First-principles data

Mo2IrPt (Pmmm, No. 47) by DFT (r2SCAN) -> interband part of Im ε(ω) at a photon energy of 0.5 eV 44, interband part of Im ε(ω) at a photon energy of 0.75 eV 61, interband part of Im ε(ω) at a photon energy of 1 eV 49, interband part of Im ε(ω) at a photon energy of 1.25 eV 43, interband part of Im ε(ω) at a photon energy of 1.5 eV 48, interband part of Im ε(ω) at a photon energy of 2 eV 40